Computed values

Experimentally, FeSi (P213) has a band gap of 0.06 eV (B20, approximate value). Within WC, naquite (iron monosilicide) (remark: doubtful: the gap is so narrow that the bands may be crossed or inverted) is found to have a calculated band gap of 0.1 eV.
Within PBEsol, a sheet of TaTiS4 is found to have a calculated band gap of 0.0 eV.